Compound  Theory  Remark  Result
Al0.5Ga0.5N/Al0.9375Ga0.0625N on AlN(0001)  HSE06+SOC  this method failed a lab check: barrier for holes  valence band lineup (Al0.5Ga0.5N measured from Al0.9375Ga0.0625N) 0.428 eV
β-Ga2O3/β-AlGaO3 on β-Ga2O3(001)  a dielectric-dependent hybrid+SOC  this method failed a lab check: barrier for holes  valence band lineup (β-Ga2O3 measured from β-AlGaO3) 0.140 eV
SrHfO3/KTa0.5Nb0.5O3 (substrate: KTa0.5Nb0.5O3(001))  a dielectric-dependent hybrid+SOC  -  valence band lineup (SrHfO3 measured from KTa0.5Nb0.5O3) -0.284 eV; calculated band gap E_g of SrHfO3 6.315 eV; calculated band gap E_g of KTa0.5Nb0.5O3 3.288 eV
K0.5Na0.5TaO3/Sr0.5Ca0.5Sn0.25Ge0.75O3 (substrate: K0.5Na0.5TaO3(001))  a dielectric-dependent hybrid+SOC  -  valence band lineup (K0.5Na0.5TaO3 measured from Sr0.5Ca0.5Sn0.25Ge0.75O3) -0.082 eV; calculated band gap E_g of K0.5Na0.5TaO3 3.946 eV; calculated band gap E_g of Sr0.5Ca0.5Sn0.25Ge0.75O3 3.481 eV